Relaxed structures from a DFT study of Be on Ga's site next to Te on As's site in InGaAs2 (P-4m2)

They can include metastable forms and reference structures, such as a clean host or a free molecule. Learned potentials proposed many of the starting structures, and made any amorphous part.

A periodic cell (As127BeGa63In64Te), relaxed in HSE06:
256
Lattice="-16.6389 0 11.8529 16.6389 0 11.8529 0 16.6389 -11.8529" pbc="T T T"
As 0.01 14.544 -10.238
Ga 2.105 14.626 -8.859
As -2.078 16.621 -7.49
In 0.002 8.325 -5.927
In -4.158 12.48 -5.927
In 0.008 12.489 -5.927
In 4.157 12.486 -5.926
In -4.17 16.632 -5.908
As 0.003 6.242 -4.331
As -4.159 10.4 -4.331
As 0.002 10.405 -4.334
As 4.16 10.403 -4.332
As -8.324 14.561 -4.323
As -4.162 14.552 -4.323
As 0.008 14.578 -4.348
As 4.158 14.57 -4.339
As 8.318 14.56 -4.332
Ga -6.24 10.402 -2.964
Ga -2.077 10.404 -2.965
Ga 2.081 10.402 -2.963
Ga 6.238 10.399 -2.962
Ga -10.404 14.565 -2.951
Ga -6.243 14.559 -2.957
Ga -2.069 14.568 -2.971
Ga 2.081 14.561 -2.97
Ga 6.234 14.562 -2.968
Ga 10.395 14.556 -2.965
As -2.077 8.323 -1.594
As 2.082 8.321 -1.594
As -6.24 12.478 -1.592
As -2.075 12.486 -1.6
As 2.08 12.482 -1.597
As 6.237 12.481 -1.597
In 0.009 4.297 -0.103
In -4.171 4.174 0.004
In -4.161 8.327 -0.004
In 0.004 8.331 0.005
In 4.161 8.313 0.005
In 8.318 8.317 0.003
In -12.478 12.486 0.005
In -8.321 12.482 0.003
In -4.156 12.483 -0.003
In 0.002 12.483 -0.002
In 4.159 12.477 0
In 8.316 12.479 -0.002
In 8.314 16.637 -0.001
In 12.468 16.625 0.004
In 4.17 4.115 0.059
As -4.197 2.08 1.586
As -8.322 6.241 1.595
As -4.168 6.248 1.597
As 4.165 6.236 1.599
As 8.319 6.238 1.596
As 0.01 6.255 1.615
As -12.478 10.403 1.595
As -8.321 10.399 1.594
As -4.159 10.403 1.595
As 0.002 10.406 1.598
As 4.16 10.397 1.596
As 8.318 10.4 1.594
As 12.48 10.397 1.595
As -12.474 14.563 1.598
As -8.319 14.561 1.596
As -4.159 14.56 1.595
As 0.001 14.56 1.595
As 4.159 14.558 1.595
As 8.317 14.559 1.595
As 12.471 14.551 1.597
Te 0.107 2.08 1.662
As 4.073 2.08 1.695
Ga 6.21 2.08 2.949
Ga -10.402 6.241 2.964
Ga -6.248 6.241 2.968
Ga -2.09 6.238 2.958
Ga 2.105 6.173 2.994
Ga 6.242 6.233 2.97
Ga 10.399 6.239 2.961
Ga -14.556 10.418 2.966
Ga -10.399 10.403 2.965
Ga -6.242 10.399 2.962
Ga -2.08 10.397 2.964
Ga 2.083 10.381 2.966
Ga 6.24 10.396 2.965
Ga 10.397 10.4 2.962
Ga 14.559 10.402 2.964
Ga -10.397 14.567 2.97
Ga -6.24 14.56 2.961
Ga -2.079 14.557 2.962
Ga 2.08 14.552 2.963
Ga 6.237 14.558 2.964
Ga 10.391 14.558 2.968
Ga 14.549 14.561 2.958
Ga -2.226 2.08 3.07
Be 2.248 2.08 3.066
As 2.102 0.125 4.258
As 2.102 4.036 4.258
As -6.243 4.161 4.337
As 6.238 4.156 4.335
As -10.397 8.322 4.33
As -6.241 8.321 4.335
As -2.077 8.316 4.332
As 2.081 8.291 4.325
As 6.239 8.318 4.333
As 10.397 8.32 4.33
As -14.557 12.508 4.325
As -10.4 12.481 4.333
As -6.242 12.479 4.33
As -2.079 12.478 4.332
As 2.081 12.469 4.33
As 6.242 12.478 4.33
As 10.397 12.479 4.335
As 14.562 12.484 4.332
As 2.081 16.636 4.33
As -2.078 4.178 4.363
In -8.324 0 5.933
In 0.068 0.021 5.897
In 4.131 0.005 5.903
In 8.314 0.001 5.924
In 0.068 4.14 5.897
In -12.48 4.16 5.926
In -8.324 4.16 5.933
In -4.17 4.167 5.945
In 4.131 4.156 5.903
In 8.314 4.16 5.924
In -12.477 8.327 5.923
In -8.322 8.318 5.932
In -4.158 8.319 5.926
In 0.008 8.31 5.926
In 4.157 8.313 5.927
In 8.317 8.32 5.927
In 12.477 8.325 5.922
In -8.322 12.479 5.927
In -4.162 12.474 5.922
In 0.002 12.475 5.926
In 4.162 12.472 5.923
In 8.317 12.482 5.932
In 0 16.633 5.922
As -12.476 2.08 7.522
As -8.323 2.08 7.527
As -4.16 2.08 7.528
As 0.006 2.08 7.519
As 4.162 2.08 7.513
As 8.319 2.08 7.522
As 12.476 2.08 7.517
As -12.472 6.245 7.514
As -8.324 6.238 7.529
As -4.162 6.247 7.53
As 0.008 6.221 7.505
As 4.158 6.229 7.514
As 8.318 6.239 7.521
As 12.473 6.243 7.515
As -8.32 10.4 7.523
As -4.159 10.399 7.522
As 0.002 10.394 7.519
As 4.16 10.396 7.521
As 8.319 10.4 7.523
As -4.166 14.556 7.515
As 0.003 14.557 7.522
As 4.167 14.554 7.515
Ga -10.4 2.08 8.902
Ga -6.242 2.08 8.894
Ga -2.072 2.08 8.887
Ga 2.088 2.08 8.884
Ga 6.234 2.08 8.885
Ga 10.396 2.08 8.888
Ga -14.546 6.249 8.88
Ga -10.404 6.234 8.902
Ga -6.243 6.241 8.896
Ga -2.069 6.231 8.882
Ga 2.081 6.238 8.883
Ga 6.234 6.237 8.885
Ga 10.395 6.243 8.888
Ga 14.552 6.254 8.875
Ga -6.24 10.397 8.889
Ga -2.077 10.395 8.888
Ga 2.081 10.397 8.89
Ga 6.238 10.4 8.891
Ga -2.087 14.545 8.875
Ga 2.093 14.55 8.88
As -14.513 4.165 10.245
As 14.533 4.163 10.238
As -2.106 16.636 10.238
As 2.126 16.635 10.245
As -10.413 0.006 10.274
As -6.241 0 10.261
As -2.078 0.002 10.257
As 2.081 0 10.256
As 6.237 0.001 10.256
As 10.396 0 10.257
As -10.413 4.154 10.274
As -6.241 4.16 10.261
As -2.078 4.158 10.257
As 2.081 4.16 10.256
As 6.237 4.159 10.256
As 10.396 4.16 10.257
As -10.4 8.32 10.26
As -6.24 8.321 10.261
As -2.075 8.314 10.253
As 2.08 8.317 10.256
As 6.237 8.318 10.256
As 10.398 8.321 10.257
As -6.241 12.478 10.257
As -2.077 12.477 10.259
As 2.082 12.478 10.259
As 6.238 12.48 10.26
In 0.009 16.502 11.75
In -4.156 8.316 11.85
In -4.161 12.472 11.849
In -12.469 0.045 11.912
In -8.322 0.005 11.856
In -4.159 0.001 11.852
In 0.003 0.001 11.851
In 4.158 -0.001 11.852
In -8.322 4.156 11.856
In -4.159 4.159 11.852
In 0.003 4.16 11.851
In 4.158 4.161 11.852
In 8.314 4.162 11.852
In 0.002 8.316 11.851
In 4.159 8.322 11.853
In 8.316 8.321 11.851
In 0.004 12.468 11.858
As -4.163 2.08 13.448
As -0.002 2.08 13.447
As 4.155 2.08 13.447
As 8.306 2.08 13.446
As -4.159 6.239 13.448
As 0.001 6.239 13.448
As 4.159 6.241 13.448
As -8.33 2.08 13.453
As 0.001 10.393 13.451
Ga -6.247 2.08 14.814
Ga -2.082 2.08 14.814
Ga 2.077 2.08 14.815
Ga 6.23 2.08 14.818
Ga 10.371 2.08 14.825
Ga -2.079 6.242 14.815
Ga 2.08 6.247 14.816
As -10.401 0.005 16.188
As -6.242 0 16.183
As -2.08 -0.001 16.183
As 6.239 0 16.185
As 10.396 -0.001 16.19
As -6.242 4.16 16.183
As -2.08 4.161 16.183
As 2.081 4.163 16.183
As 6.239 4.16 16.185
As -2.079 8.321 16.185
As 2.081 8.33 16.183
In -4.162 -0.001 17.774
In 4.159 0 17.779
In -4.162 4.161 17.774
In 0 4.166 17.774
As 0.002 2.08 19.366
Ga -2.078 2.08 20.723
Ga 2.078 2.08 20.734

A periodic cell (As127BeGa63In64Te), relaxed in DD-r2SCAN (8% exact exchange):
256
Lattice="-16.578 0 11.8196 16.578 0 11.8196 0 16.578 -11.8196" pbc="T T T"
As 0.01 14.489 -10.205
Ga 2.097 14.569 -8.833
As -2.072 16.56 -7.472
In 0.002 8.294 -5.91
In -4.143 12.434 -5.91
In 0.008 12.442 -5.91
In 4.142 12.44 -5.909
In -4.156 16.571 -5.89
As 0.003 6.219 -4.315
As -4.143 10.362 -4.315
As 0.002 10.366 -4.317
As 4.145 10.365 -4.316
As -8.293 14.507 -4.307
As -4.147 14.498 -4.306
As 0.007 14.524 -4.331
As 4.143 14.515 -4.321
As 8.287 14.506 -4.315
Ga -6.217 10.364 -2.955
Ga -2.069 10.366 -2.956
Ga 2.073 10.363 -2.954
Ga 6.216 10.361 -2.953
Ga -2.062 14.514 -2.962
Ga 2.074 14.507 -2.96
Ga 6.212 14.508 -2.959
Ga 10.357 14.502 -2.956
Ga -10.365 14.511 -2.943
Ga -6.22 14.505 -2.948
As -2.069 8.292 -1.593
As 2.075 8.29 -1.593
As -6.218 12.432 -1.591
As -2.068 12.439 -1.598
As 2.073 12.436 -1.596
As 6.215 12.435 -1.596
In 0.007 4.287 -0.108
In -4.156 4.158 0.005
In -4.145 8.296 -0.003
In 0.004 8.302 0.005
In 4.146 8.283 0.005
In 8.288 8.287 0.003
In -12.432 12.44 0.005
In -8.29 12.436 0.003
In -4.141 12.437 -0.003
In 0.002 12.438 -0.001
In 4.144 12.431 0.001
In 8.286 12.433 -0.001
In 8.283 16.576 -0.001
In 12.422 16.564 0.005
In 4.156 4.101 0.058
As -4.185 2.072 1.586
As -8.292 6.217 1.594
As -4.152 6.225 1.596
As 0.009 6.234 1.614
As 4.15 6.213 1.598
As 8.289 6.215 1.596
As -12.433 10.364 1.595
As -8.29 10.361 1.594
As -4.144 10.364 1.594
As 0.002 10.368 1.598
As 4.145 10.359 1.595
As 8.288 10.361 1.594
As 12.434 10.358 1.595
As -12.428 14.509 1.598
As -8.289 14.507 1.596
As -4.143 14.506 1.594
As 0.001 14.507 1.595
As 4.144 14.504 1.594
As 8.286 14.505 1.594
As 12.426 14.498 1.596
Te 0.097 2.072 1.651
As 4.068 2.072 1.69
Ga 6.192 2.072 2.941
Ga -10.364 6.218 2.956
Ga -6.225 6.218 2.96
Ga -2.082 6.215 2.951
Ga 2.097 6.154 2.986
Ga 6.219 6.209 2.962
Ga 10.361 6.216 2.953
Ga 2.076 10.344 2.958
Ga -14.502 10.378 2.958
Ga -10.36 10.365 2.957
Ga -6.219 10.361 2.954
Ga -2.072 10.359 2.956
Ga 6.217 10.358 2.957
Ga 10.359 10.362 2.954
Ga 14.506 10.364 2.956
Ga -10.359 14.513 2.962
Ga -6.217 14.506 2.953
Ga -2.072 14.504 2.954
Ga 2.073 14.499 2.955
Ga 6.214 14.505 2.956
Ga 10.353 14.505 2.96
Ga 14.496 14.507 2.951
Ga -2.223 2.072 3.062
Be 2.247 2.072 3.061
As 2.095 0.116 4.247
As 2.095 4.029 4.247
As -6.22 4.146 4.322
As 6.215 4.14 4.32
As -2.072 4.163 4.348
As -10.359 8.291 4.314
As -6.218 8.29 4.319
As -2.069 8.285 4.316
As 2.074 8.263 4.31
As 6.216 8.287 4.317
As 10.358 8.29 4.314
As -10.362 12.435 4.317
As -6.22 12.433 4.314
As -2.071 12.432 4.316
As 2.074 12.424 4.315
As 6.219 12.432 4.314
As 10.36 12.433 4.319
As 14.509 12.437 4.316
As -14.504 12.46 4.31
As 2.073 16.575 4.314
In -8.294 0 5.917
In 0.066 0.019 5.882
In 4.117 0.002 5.889
In 8.284 0 5.908
In -12.434 4.145 5.91
In -8.294 4.145 5.917
In 0.066 4.126 5.882
In 4.117 4.142 5.888
In 8.284 4.144 5.908
In -4.156 4.152 5.929
In -12.431 8.296 5.906
In -8.291 8.287 5.915
In -4.143 8.289 5.909
In 0.008 8.28 5.91
In 4.142 8.283 5.911
In 8.287 8.289 5.911
In 12.431 8.295 5.905
In -8.291 12.433 5.911
In -4.147 12.428 5.905
In 0.003 12.429 5.91
In 4.147 12.426 5.906
In 8.287 12.436 5.915
In 0 16.572 5.905
As -12.431 2.072 7.505
As -8.292 2.072 7.51
As -4.145 2.072 7.511
As 0.005 2.072 7.502
As 4.147 2.072 7.496
As 8.288 2.072 7.504
As 12.43 2.072 7.5
As -12.425 6.222 7.497
As -8.293 6.215 7.512
As -4.147 6.224 7.513
As 0.007 6.199 7.489
As 4.143 6.208 7.498
As 8.287 6.216 7.504
As 12.426 6.221 7.496
As -8.289 10.361 7.506
As -4.143 10.36 7.505
As 0.002 10.356 7.502
As 4.145 10.358 7.504
As 8.288 10.361 7.506
As -4.152 14.501 7.497
As 0.003 14.503 7.505
As 4.153 14.5 7.497
Ga 14.498 6.232 8.849
Ga -2.08 14.491 8.849
Ga -10.361 2.072 8.877
Ga -6.219 2.072 8.87
Ga -2.064 2.072 8.862
Ga 2.08 2.072 8.859
Ga 6.211 2.072 8.86
Ga 10.358 2.072 8.863
Ga -14.492 6.226 8.855
Ga -10.365 6.212 8.877
Ga -6.22 6.218 8.871
Ga -2.062 6.209 8.858
Ga 2.074 6.215 8.859
Ga 6.212 6.215 8.861
Ga 10.357 6.22 8.864
Ga -6.217 10.359 8.865
Ga -2.069 10.356 8.863
Ga 2.073 10.359 8.865
Ga 6.216 10.362 8.866
Ga 2.086 14.497 8.855
As -10.374 0.005 10.241
As -6.218 0 10.229
As -2.07 0.002 10.225
As 2.073 0 10.223
As 6.214 0.001 10.224
As 10.358 -0.001 10.224
As -14.459 4.15 10.212
As -10.374 4.14 10.241
As -6.218 4.145 10.229
As -2.07 4.143 10.225
As 2.073 4.144 10.223
As 6.214 4.144 10.224
As 10.358 4.145 10.224
As 14.478 4.149 10.204
As -10.362 8.289 10.228
As -6.218 8.29 10.229
As -2.068 8.283 10.221
As 2.073 8.287 10.224
As 6.215 8.287 10.224
As 10.36 8.291 10.225
As -6.218 12.432 10.225
As -2.069 12.43 10.227
As 2.075 12.432 10.227
As 6.216 12.434 10.228
As -2.1 16.574 10.204
As 2.119 16.573 10.212
In 0.007 16.436 11.712
In -8.291 0.004 11.823
In -4.143 0.001 11.819
In 0.003 0.001 11.818
In 4.142 -0.001 11.819
In -8.291 4.141 11.823
In -4.143 4.144 11.819
In 0.003 4.144 11.818
In 4.142 4.146 11.819
In 8.283 4.147 11.819
In -4.141 8.286 11.817
In 0.002 8.285 11.819
In 4.144 8.291 11.82
In 8.286 8.29 11.818
In -4.145 12.426 11.816
In 0.004 12.421 11.824
In -12.422 0.044 11.877
As -8.296 2.072 13.419
As -4.146 2.072 13.415
As -0.001 2.072 13.414
As 4.139 2.072 13.413
As 8.274 2.072 13.412
As -4.143 6.216 13.414
As 0.001 6.215 13.415
As 4.144 6.218 13.414
As 0.002 10.354 13.418
Ga -6.222 2.072 14.773
Ga -2.074 2.072 14.773
Ga 2.069 2.072 14.774
Ga 6.207 2.072 14.776
Ga 10.33 2.072 14.784
Ga -2.072 6.219 14.773
Ga 2.073 6.223 14.775
As -10.363 0.004 16.139
As -6.219 0 16.135
As -2.072 -0.001 16.134
As 6.216 0 16.136
As 10.357 -0.001 16.141
As -6.219 4.144 16.134
As -2.073 4.145 16.134
As 2.073 4.147 16.134
As 6.216 4.145 16.136
As -2.071 8.291 16.136
As 2.074 8.299 16.134
In -4.147 -0.002 17.724
In 4.144 0 17.73
In -4.147 4.146 17.724
In 0 4.151 17.725
As 0.002 2.072 19.316
Ga -2.07 2.072 20.664
Ga 2.07 2.072 20.676

A periodic cell (As127BeGa63In64Te), relaxed in r2SCAN:
256
Lattice="-16.6121 0 11.8449 16.6121 0 11.8449 0 16.6121 -11.8449" pbc="T T T"
As 0.01 14.518 -10.226
Ga 2.102 14.6 -8.852
As -2.076 16.594 -7.488
In 0.003 8.311 -5.923
In -4.151 12.46 -5.923
In 0.008 12.468 -5.922
In 4.15 12.465 -5.921
In -4.165 16.605 -5.903
As 0.003 6.232 -4.323
As -4.152 10.384 -4.323
As 0.002 10.388 -4.325
As 4.153 10.386 -4.324
As -8.31 14.537 -4.315
As -4.155 14.528 -4.314
As 4.152 14.545 -4.33
As 8.304 14.536 -4.324
As 0.007 14.554 -4.339
Ga -6.23 10.385 -2.961
Ga -2.073 10.388 -2.962
Ga 2.078 10.385 -2.961
Ga 6.228 10.382 -2.96
Ga -6.233 14.535 -2.954
Ga -2.066 14.544 -2.969
Ga 2.078 14.537 -2.967
Ga 6.224 14.538 -2.965
Ga 10.379 14.532 -2.962
Ga -10.387 14.541 -2.949
As -2.074 8.309 -1.598
As 2.079 8.307 -1.597
As -6.23 12.458 -1.595
As -2.072 12.465 -1.603
As 2.077 12.462 -1.6
As 6.227 12.461 -1.6
In 0.007 4.296 -0.109
In -4.165 4.167 0.005
In -4.154 8.313 -0.003
In 0.004 8.319 0.005
In 4.154 8.3 0.005
In 8.305 8.304 0.003
In -12.458 12.465 0.005
In -8.307 12.461 0.003
In -4.149 12.463 -0.003
In 0.003 12.463 -0.001
In 4.152 12.457 0.001
In 8.303 12.458 -0.001
In 8.3 16.61 -0.001
In 12.447 16.598 0.005
In 4.165 4.109 0.058
As -4.194 2.077 1.591
As -8.309 6.23 1.599
As -4.161 6.238 1.601
As 0.01 6.247 1.619
As 4.159 6.226 1.602
As 8.306 6.228 1.6
As -12.458 10.385 1.6
As -8.307 10.382 1.598
As -4.152 10.386 1.599
As 0.002 10.39 1.603
As 4.154 10.38 1.6
As 8.305 10.383 1.598
As 12.46 10.38 1.599
As -12.453 14.539 1.602
As -8.306 14.537 1.6
As -4.152 14.536 1.599
As 0.001 14.537 1.599
As 4.153 14.534 1.599
As 8.303 14.535 1.599
As 12.451 14.527 1.601
Te 0.098 2.077 1.656
As 4.074 2.077 1.696
Ga 6.204 2.077 2.947
Ga -10.385 6.231 2.963
Ga -6.238 6.231 2.967
Ga -2.087 6.228 2.957
Ga 2.102 6.165 2.993
Ga 6.232 6.222 2.968
Ga 10.382 6.229 2.96
Ga -14.532 10.4 2.965
Ga -10.382 10.386 2.963
Ga -6.232 10.382 2.96
Ga -2.076 10.38 2.962
Ga 2.08 10.365 2.965
Ga 6.23 10.379 2.963
Ga 10.381 10.383 2.96
Ga 14.536 10.385 2.962
Ga -10.38 14.543 2.968
Ga -6.23 14.536 2.96
Ga -2.076 14.534 2.96
Ga 2.077 14.529 2.962
Ga 6.227 14.534 2.963
Ga 10.374 14.534 2.967
Ga 14.525 14.537 2.957
Ga -2.228 2.077 3.069
Be 2.25 2.077 3.067
As 2.1 0.119 4.254
As 2.1 4.034 4.254
As 6.228 4.149 4.328
As -6.233 4.154 4.33
As -10.38 8.308 4.323
As -6.231 8.307 4.327
As -2.073 8.302 4.325
As 2.078 8.279 4.318
As 6.229 8.304 4.326
As 10.38 8.307 4.322
As 2.078 12.449 4.323
As -14.534 12.486 4.318
As -10.383 12.461 4.325
As -6.232 12.458 4.322
As -2.075 12.458 4.324
As 6.232 12.457 4.323
As 10.381 12.458 4.327
As 14.539 12.463 4.325
As 2.078 16.609 4.323
As -2.076 4.171 4.357
In -8.311 0 5.93
In 0.067 0.019 5.894
In 4.125 0.002 5.901
In 8.301 0 5.921
In 0.067 4.134 5.894
In -12.46 4.153 5.923
In -8.311 4.153 5.93
In -4.165 4.16 5.942
In 4.125 4.151 5.901
In 8.301 4.153 5.921
In -12.456 8.313 5.919
In -8.308 8.304 5.928
In -4.151 8.306 5.922
In 0.008 8.297 5.923
In 4.15 8.3 5.923
In 8.304 8.306 5.923
In 12.456 8.312 5.917
In -8.308 12.459 5.923
In -4.156 12.453 5.917
In 0.003 12.454 5.922
In 4.156 12.452 5.919
In 8.304 12.461 5.928
In 0 16.606 5.918
As -12.456 2.077 7.522
As -8.309 2.077 7.527
As -4.154 2.077 7.528
As 0.005 2.077 7.519
As 4.156 2.077 7.513
As 8.305 2.077 7.521
As 12.455 2.077 7.516
As -12.451 6.235 7.514
As -8.31 6.228 7.529
As -4.155 6.237 7.53
As 0.007 6.211 7.506
As 4.152 6.22 7.515
As 8.304 6.229 7.521
As 12.452 6.234 7.513
As -8.307 10.383 7.523
As -4.152 10.382 7.522
As 0.002 10.377 7.519
As 4.153 10.379 7.521
As 8.306 10.383 7.523
As -4.16 14.531 7.513
As 0.003 14.533 7.522
As 4.161 14.53 7.514
Ga -10.383 2.077 8.896
Ga -6.231 2.077 8.889
Ga -2.068 2.077 8.881
Ga 2.084 2.077 8.878
Ga 6.223 2.077 8.879
Ga 10.379 2.077 8.882
Ga -14.521 6.239 8.874
Ga -10.387 6.224 8.896
Ga -6.233 6.23 8.89
Ga -2.066 6.221 8.876
Ga 2.078 6.228 8.878
Ga 6.224 6.227 8.88
Ga 10.379 6.233 8.883
Ga 14.528 6.245 8.868
Ga -6.23 10.38 8.884
Ga -2.073 10.378 8.882
Ga 2.078 10.38 8.884
Ga 6.228 10.383 8.885
Ga -2.085 14.521 8.868
Ga 2.091 14.526 8.874
As -6.231 0 10.25
As -2.074 0.002 10.246
As 2.078 0 10.244
As 6.227 0.001 10.245
As 10.379 -0.001 10.245
As -14.488 4.158 10.233
As -6.231 4.153 10.25
As -2.074 4.151 10.246
As 2.078 4.153 10.244
As 6.227 4.152 10.245
As 10.379 4.154 10.245
As 14.507 4.157 10.224
As -10.384 8.306 10.249
As -6.23 8.307 10.25
As -2.072 8.3 10.242
As 2.077 8.304 10.245
As 6.227 8.304 10.245
As 10.381 8.308 10.246
As -6.231 12.458 10.246
As -2.074 12.456 10.247
As 2.079 12.458 10.248
As 6.229 12.459 10.249
As -2.105 16.608 10.224
As 2.124 16.607 10.233
As -10.395 0.005 10.262
As -10.395 4.148 10.262
In 0.007 16.469 11.736
In -8.308 0.004 11.848
In -4.151 0.001 11.845
In 0.003 0.001 11.843
In 4.151 -0.001 11.844
In -8.308 4.149 11.848
In -4.151 4.152 11.844
In 0.003 4.152 11.843
In 4.151 4.154 11.844
In 8.3 4.155 11.844
In -4.149 8.303 11.842
In 0.003 8.302 11.844
In 4.152 8.308 11.846
In 8.303 8.307 11.844
In 0.004 12.447 11.85
In -4.154 12.452 11.842
In -12.447 0.045 11.903
As -8.314 2.077 13.449
As -4.155 2.077 13.444
As -0.002 2.077 13.443
As 4.148 2.077 13.443
As 8.291 2.077 13.441
As -4.152 6.229 13.444
As 0.001 6.228 13.444
As 4.153 6.231 13.444
As 0.002 10.375 13.448
Ga -6.235 2.077 14.804
Ga -2.078 2.077 14.804
Ga 2.073 2.077 14.806
Ga 6.219 2.077 14.808
Ga 10.351 2.077 14.816
Ga -2.076 6.231 14.805
Ga 2.077 6.236 14.807
As -10.384 0.004 16.173
As -6.232 0 16.168
As -2.077 -0.001 16.167
As 6.229 0 16.17
As 10.379 -0.001 16.175
As -6.232 4.153 16.168
As -2.077 4.154 16.167
As 2.077 4.156 16.168
As 6.229 4.153 16.17
As -2.075 8.308 16.169
As 2.078 8.316 16.168
In -4.155 -0.002 17.762
In 4.152 0 17.768
In -4.155 4.155 17.762
In 0 4.159 17.763
As 0.002 2.077 19.358
Ga -2.075 2.077 20.708
Ga 2.074 2.077 20.72
